Q: What does DFT (r2SCAN) give for a neutral Ni vacancy in Zr2Pd3NiAl2 [P3m1] (32-atom cell)?
A: The average DOS within approximately ±0.4 eV of the Fermi level is 0.581 states/eV per atom.

Q: What does DFT (LDA) give for Cr_Ti^× in ordered Hf0.5Ti0.5Cr2 [No. 216] (24-atom supercell)?
A: The average DOS within approximately ±0.4 eV of the Fermi level is 0.806 states/eV per atom.

Task: estimate the DFT (r2SCAN) result for V_Ni^× in NiPd2Sc3 [No. 123] (24-atom supercell).
Answer: average DOS within approximately ±0.4 eV of the Fermi level 0.663 states/eV per atom

Q: What does DFT (r2SCAN) give for V_Pt^× in PtCo2Te4 [No. 227] (28-atom supercell)?
A: The average DOS within approximately ±0.4 eV of the Fermi level is 0.420 states/eV per atom.